Calculated properties

1. chemisorbed atomic H layer on the Cu(100) surface, θ_H = 10.2 atoms/nm²: rev-vdW-DF2 (remark: this method missed its lab check on pure metals; metastable, as a structure with another adatom moved lies lower) average H binding energy per atom relative to gas-phase ½ H2, negative when exothermic -0.07 eV
2. a layer of atomic H on the Pd(111) surface, 15.1 H atoms/nm²: r²SCAN+rVV10 on rescaled rev-vdW-DF2 geometries (remark: the same calculation in rev-vdW-DF2 missed its lab check on pure metals) average H binding energy per atom relative to gas-phase ½ H2, negative when exothermic -0.61 eV